| crystal | case | method | shortest Ge–H bond [Å] | length of the longest germanium–hydrogen bond [Å] | Ge–O bond length to the surface [Å] | height along the surface normal, measured from the adsorbate-free slab's topmost heavy atom [Å] |
|---|---|---|---|---|---|---|
| hydroxylated α-Al2O3 (0001) facet with bridge-bonded OH at a surface concentration of 15.3/nm² | Ge atom (bonded to 2 H, and to O of the surface) of intact adsorbed GeH2, coverage 0.73 × 10¹⁴ cm⁻² | r2SCAN+rVV10 | 1.59 | 1.60 | 2.06 | 2.1 |